First-principles data

Experiment gives Nb3Si (Ti3P type, P42/n) a density of 7.52 g/cm³ (from lattice parameters). A15 Nb$_{3}$Si (Pm$\bar{3}$n) was studied in DFT (r2SCAN), where its density equals 7.69 g/cm³, its energy above competing phases equals 84 meV/atom, its cohesive energy equals 6.40 eV/atom and its states at Fermi level equals 1.30 per eV per atom. Experimentally, PtTe2 (moncheite, P-3m1) has a density of 10.16 g/cm³. Within r2SCAN+D4, PtTe$_{2}$ (R$\bar{3}$m) (non-spin-polarized) is found to have a density of 9.12 g/cm³ and a states at Fermi level of 0.229 per eV per atom. Cu$_{6}$La$_{2}$Sr (P6/mmm) was studied in DFT (r2SCAN), where its density equals 6.49 g/cm³, its energy above competing phases equals 19 meV/atom, its cohesive energy equals 3.81 eV/atom and its states at Fermi level equals 0.60 per eV per atom. Within DFT (r2SCAN), AlGe$_{2}$LaO$_{7}$ (P2$_{1}$/c) is found to have a density of 5.12 g/cm³, an energy above competing phases of 2 meV/atom and a cohesive energy of 5.86 eV/atom.